Calculated properties

At the DFT-r2SCAN level, a (11-20)-oriented Pb3C2Ge surface (P3m1, No. 156) (8.0 Å thick) shows an electron affinity χ of 4.21 eV.
According to DFT-PBEsol, a (010)-oriented Ag2Se surface (Cmcm, No. 63) (15.5 Å thick) has an electron affinity χ of 4.53 eV.